Computed values

Ti2HfNb2C5 (space group R3m), Ta_Nb defect (site 2 of 2), on 1 of 8 sublattice sites by PBEsol => DOS within ~0.4 eV of EF 0.275 states/eV per atom
Mg3Y2Lu2Co2 (space group P2/m) by PBEsol => DOS within ~0.4 eV of EF 0.880 states/eV per atom, energy of mixing ΔE_mix (reference states: Mg3Y4Co2 and Mg3Lu4Co2, both in space group P2/m) 7.871 meV per atom
Ta3NbV2C6 (space group P3m1), v_C^{0} defect (site 4 of 6), supercell of 48 atoms by MS-PBEl => DOS within ~0.4 eV of EF 0.404 states/eV per atom
MgY2 (space group P4/mmm), La substituting for Y (13-fold site), 1 in 16 by optPBE-vdW => DOS within ~0.4 eV of EF 1.264 states/eV per atom
ZrRh3Zn2 (space group P-3m1), Rh_Zn^{0} defect (site 3 of 3), supercell of 36 atoms by LDA => DOS within ~0.4 eV of EF 0.487 states/eV per atom
Co3Ni2ZnSi9 (space group C2/m), close pair by PBEsol => DOS within ~0.4 eV of EF 0.327 states/eV per atom
CoNiCu2 (space group P-6m2), Zn_Cu defect (next to 6 Cu and 6 Ni), doped with 25% zinc by r2SCAN+rVV10 => DOS within ~0.4 eV of EF 0.631 states/eV per atom, electron spin polarization in an energy window around EF -37.75 %, total spin magnetic moment of the cell 4.293 μ_B, largest on-site spin moment 1.956 μ_B
PtNi2Te3Se2S (space group P1) by SOGGA11 => DOS within ~0.4 eV of EF 0.485 states/eV per atom
Ca2Au3Bi (space group P6/mmm), Zr substituting for Ca (next to 12 Au and 2 Ca), 1 in 12 by r2SCAN+SOC (remark: doubtful) => DOS within ~0.4 eV of EF 0.349 states/eV per atom
MgNiZn11 (space group P-1) by HISS => DOS within ~0.4 eV of EF 0.256 states/eV per atom
CrAu5 (space group Cmmm), Co substituting for Cr, 1 in 4 by LDA => DOS within ~0.4 eV of EF 0.532 states/eV per atom, electron spin polarization in an energy window around EF 30.79 %, total spin magnetic moment of the cell 2.736 μ_B, largest on-site spin moment 3.647 μ_B
A15 Mo3Si (space group Pm-3n), In_Si defect, on 1 of 8 sublattice sites by SCAN+rVV10 => DOS within ~0.4 eV of EF 0.466 states/eV per atom
RhIr2Te6 (space group C2/m) by HISS => DOS within ~0.4 eV of EF 0.186 states/eV per atom
Mg6PtIn2 (space group P31m) by optB88-vdW => DOS within ~0.4 eV of EF 0.368 states/eV per atom
TaW3Se5Te3 (space group P3m1) by r²SCAN => DOS within ~0.4 eV of EF 0.242 states/eV per atom
TaW3N4 (space group Pmm2) by r2SCAN+D3(BJ)-ATM+SOC => DOS within ~0.4 eV of EF 0.442 states/eV per atom